{"compound": "tetragonal Al3 Ga2 Li2 Ru4", "space_group": "I4/mmm", "system": "(001) facet", "method": "r2SCAN+rVV10", "oxygen adsorption energy E_ads using this trial's XC functional [eV]": -2.26, "H₂O adsorption energy E_ads from the exchange-correlation functional used in this trial [eV]": -0.70, "adsorption energy difference (O minus H₂O) calculated with the trial's exchange-correlation functional [eV]": -1.56}